crystal; space group; case; theory; remark; result
amorphous SiO2 film surface with an areal OH density of 4.1/nm²; -; "reaction O-H* + Ru(dmbd)(CO)3 → O-Ru(CO)3(dmbd·H)* (Ru(dmbd)(CO)3 = tricarbonyl(2,3-dimethylbutadiene)ruthenium) at a full inhibitor layer of (dimethylamino)trimethylsilane (bound by SiMe3(NMe2) + H* → SiC3H9* + C2H7N; 2.8 per nm²), 1.45 nm² surface unit cell"; r²SCAN+rVV10; "not checked against measurements; a higher saddle may lie on the way; one patch of a glass that a learned potential made; the slab has a lower form"; "ΔETS (vs. separated reactants) 3.03 eV; ΔE‡ (from the adsorbed state) 3.59 eV"
bare TiN(100); -; ordered monolayer of the amine C12H27N (R-NH2 → RNH2*, R = dodecyl), 4.48 molecules per nm², 2 per cell; rev-vdW-DF2; -; "N_gauche in the tails 0 per cell; average number of molecule–surface bonds 1 per molecule; mean d(N_mol–Ti_surf) 2.36 Å"
zinc-blende SiGe; F-43m; interstitial Fe, an ordered alloy, net spin 3 μB at charge +1 and 2 μB at charge 0; DFT-r2SCAN; -; "configuration-coordinate difference ΔQ between the q = +1 and q = 0 equilibrium geometries 1.50 amu^½ Å; max. atomic displacement, +1/0 0.11 Å"
clean W(110); -; "(cyclopentadienyl)tris(dimethylamido)hafnium adsorbed on a full inhibitor layer of HCOOH (bound by HCOOH → CHO2* + ½ H2; 7.4 per nm²), less one molecule per cell,, 1.48 nm² surface unit cell"; transition-state theory on r²SCAN+rVV10; "not checked against measurements; with estimated vibrations"; "Arrhenius desorption activation energy of the intact molecule at 250 °C 0.93 eV; log10 of the frequency factor for molecular desorption in s⁻¹ at 250 °C 19.1; 150 °C rate constant for desorption as the intact molecule, as log10(k/s⁻¹) 8.0; 250 °C rate constant for desorption as the intact molecule, as log10(k/s⁻¹) 10.2; 350 °C rate constant for desorption as the intact molecule, as log10(k/s⁻¹) 11.6"
Si-N bond scission by aqueous H2SO4 in Si(NH2)2F-NHSiH3 (a model cluster for Si3N4); -; 3 extra explicit H2O, [preassociated etchant] = 1 M, associative mechanism; LC-ωPBE-D3(BJ)/SMD//B3LYP-D4; this method missed its lab check; "Gibbs free energy of the reactant complex relative to the separated reactants at 25 °C -16.1 kJ mol⁻¹; G_rel of the 1st TS (forming Si–O bond, 25 °C, zero at separated reactants) -2.4 kJ mol⁻¹; ΔG for forming the first intermediate, an adduct, from the separate reactants at 25 °C -31.8 kJ mol⁻¹; Gibbs free energy change from the separated reactants to the second intermediate, an adduct, at 25 °C -49.1 kJ mol⁻¹; Gibbs free energy change for forming the third intermediate (adduct) from the isolated reactants at 25 °C -88.8 kJ mol⁻¹; ΔG(TS4) vs. separated reactants (Si-O formation, 25 °C) -59.7 kJ mol⁻¹"
1T-PtS2 monolayer, free-standing, with one top-side S point vacancy and one Ta atom; -; relaxed adsorption configuration, approached from below; r²SCAN+rVV10; -; "net Bader charge of Ta 1.49 e; μ_Ta (Hirshfeld) 1.39 Bohr magnetons; total magnetisation 5 Bohr magnetons; nearest-neighbour Ta–S distance 2.27 Å; nearest-neighbour Ta–Pt distance 2.89 Å"
gas-phase reaction InMe3(OMe2) → InMe3 + Me2O; -; -; a collision-limit estimate on CCSD(T)//PBE0-D3(BJ); not checked against measurements; "common logarithm of an upper bound on the high-pressure-limit rate constant in s⁻¹ at 200 °C 11.7; common logarithm of an upper bound on the high-pressure-limit rate constant in s⁻¹ at 300 °C 12.7"
F-43m GaAs containing 6.9×10²⁰ cm⁻³ of Ge_As defects (3.12% of As sites); -; neutral dopants on a regular lattice, r2SCAN cell of the dopant-free crystal, SOC off; TASK on r²SCAN geometries; not checked against measurements; "EF depth below EV (undoped host in the RBA, same hole density p) 0.236 eV; DOS at the Fermi level in the rigid-band approximation (undoped host, same hole density) 4.6e+21 per eV per cm³"
amorphous oxide with a metal composition of In:Ga:Zn = 2:3:1; -; "O atom (bonded to 2 Ga and 1 Zn; 3.23 Å from the defect) at interstitial H (charge -1; as a hydroxyl; nearest metals Ga at 2.3 Å, Ga at 2.4 Å, Ga at 2.5 Å, In at 2.5 Å and In at 2.8 Å)"; DFT-r2SCAN; "not checked against measurements; a learned potential made the glass; it may ionize in a larger cell; metals trap two of the electrons, and in HSE06 such forms are almost never as stable as charge +1; without the cell's charged background, about 0.2 eV higher per unit of positive charge; with the core hole its sign may differ"; "initial-state contribution to the O 1s binding energy shift from the average over O atoms in the defect-free film -0.38 eV; initial-state chemical shift of the O 1s XPS binding energy from the same atom's defect-free value -0.03 eV"
gaseous SiFClBrI; -; name: bromochlorofluoroiodosilane; ωB97M-V//ωB97X-D3(BJ); -; "vertical IE 10.19 eV; adiabatic ionization energy (AIE) 9.94 eV"
wurtzite GaN with Mg on 2.08% of the cation sites and O on 2.08% of the anion sites; -; relaxed lattice parameters and positions (zero stress), one Ga47MgN47O SQS, no configurational averaging; HSE06 on r²SCAN+rVV10 geometries; this method missed its lab check; computed Eg (counting any defect levels) 3.23 eV
cubic Y2O3; -; nitrogen-fluorine pair (N_O–F_O), lowest formation energy configuration for each q; DFT-HSE06; not checked against measurements; "lowest eigenvalue of the elastic dipole tensor in charge state 0 (positive for lattice expansion) 2.4 eV; middle principal value of the elastic dipole tensor Pij at q = 0 (positive = expands the crystal) 3.4 eV; maximum eigenvalue of the elastic dipole tensor Pij for q = 0 (positive = expansive) 5.4 eV"
the gas-phase dissociative ionization e⁻ + ZnMe(SH) → Zn(SH)⁺ + CH3 + 2 e⁻; -; -; B2GP-PLYP-D3(BJ)//ωB97X-D3(BJ); not checked against measurements; 0 K thermochemical threshold energy 11.19 eV
reactant complex of the gas-phase ligand exchange AlH(CH3)2 + AlH(CH3)2 → AlH2(CH3) + Al(CH3)3; -; total electron spin 0; PW6B95-D3(BJ)//ωB97X-D3(BJ); not checked against measurements; H(298 K) − ΣH(free reactants, 298 K) -149.9 kJ mol⁻¹
wz-GaN:Mg,Nb with 16.7% Mg and 8.33% Nb as percentages of all cation sites; -; relaxed lattice parameters and positions (zero stress), one Ga36Mg8Nb4N48 SQS, no configurational averaging; DFT (LDA); not checked against measurements; "a 3.207 Å; unit-cell edge c 5.165 Å"
a-InGaZnO4 (cooling rate 270 K/ps); -; "O atom (bonded to 2 In and 1 Zn; 2.99 Å from the defect) at an O vacancy holding one H (charge -1; as H on metal; the missing O was bonded to 1 In, 1 Ga and 2 Zn; nearest metals Ga at 1.9 Å, In at 2.2 Å, Zn at 2.2 Å, Zn at 2.7 Å and Zn at 3.6 Å)"; HSE06 on r²SCAN geometries; "such values missed their lab check; a learned potential made the glass; it may ionize in a larger cell; metals trap two of the electrons, and in HSE06 such forms are almost never as stable as charge +1"; ¹⁷O quadrupole coupling C_Q (eQV_zz/h) 5.93 MHz
reaction NH2* → NH* + H* on Ru(0001) precovered with 9.8 NH per nm²; -; 1.02 nm² surface supercell; harmonic transition-state theory on optB88-vdW//rev-vdW-DF2; "the same calculation in rev-vdW-DF2 missed its lab check on clean surfaces' barriers; the layer rearranges into a higher form than its reference, and a lower one may exist; the barrier may be too high, as the path starts above the reactants' lowest state"; "base-10 logarithm of the forward reaction rate constant in s⁻¹ at 200 °C 1.5; base-10 logarithm of the forward reaction rate constant in s⁻¹ at 300 °C 3.5; base-10 logarithm of the forward reaction rate constant in s⁻¹ at 400 °C 5.0"
CsCl-type LaZn; Pm-3m; r2SCAN structure; DFT-HSE06; the lattice has imaginary phonons at 295 K in one or more functionals; ⟨vF⟩ 6.06 ×10⁵ m/s
tetragonal (P42/nmc) ZrO2 with Ti on 6.25% of the cation sites; -; clamped to the polar phase's (111) plane at +2% biaxial strain, in its own lowest orientation, one quasi-random Zr30Ti2O64 cell; DFT-r2SCAN; "not checked against measurements; the tetragonal cell is distorted, and is tetragonal only on average"; average ion-clamped dielectric constant ε∞ 5.08
CF2CI⁻ formation by electron attachment to gas-phase C2F3I with loss of a neutral fluorine atom; -; parent molecule: trifluoroiodoethylene; B2GP-PLYP-D3(BJ)//ωB97X-D3(BJ); not checked against measurements; 0 K thermochemical threshold energy 2.27 eV
aqueous [In(C2O4)(OH)(H2O)3] complex; -; "octahedral, singlet, ligand bound by 2 carboxyl O; ligand, in any protonation state: oxalate"; B3LYP-D4/C-PCM with no outer waters; -; "length of the O–H bond to the most positive H atom 0.973 Å; zero-point energy (ZPE) 292.2 kJ mol⁻¹; coordination number of the In center 6"
amorphous Al2O3 film surface with an areal OH density of 7.2/nm²; -; "reaction O-H* + MoO2Cl2 → O-MoO2Cl* + HCl at a full inhibitor layer of chlorotrimethylsilane (bound by SiMe3Cl + H* → SiC3H9* + HCl; 2.7 per nm²), less one molecule per cell,, A = 1.11 nm², P = 10 Pa"; transition-state theory on HSE06-D3(BJ)//r²SCAN+rVV10; "not checked against measurements; one patch of a glass that a learned potential made; the slab has a lower form; with estimated vibrations"; "base-10 logarithm of the per-site net rate in s⁻¹ at 250 °C, assuming no competing reactions 1.5; base-10 logarithm of the per-site net rate in s⁻¹ at 400 °C, assuming no competing reactions 1.0; base-10 logarithm of the per-site net rate in s⁻¹ at 550 °C, assuming no competing reactions 0.7"
YPb3; Pm-3m; r2SCAN-optimized geometry; LAK; -; ⟨vF⟩ 10.1 ×10⁵ m/s
pair of neutral Li and Ag atoms in vacuum; -; lowest-energy state found, with respect to the isolated atoms; scalar-relativistic LDA; not checked against measurements; "interaction energy at a separation of 0.1 Å 9483.7 eV; interaction energy at a separation of 0.125 Å 6531.1 eV; interaction energy at a separation of 0.15 Å 4737.1 eV; interaction energy at a separation of 0.2 Å 2796.4 eV; interaction energy at a separation of 0.25 Å 1809.9 eV; interaction energy at a separation of 0.3 Å 1213.0 eV"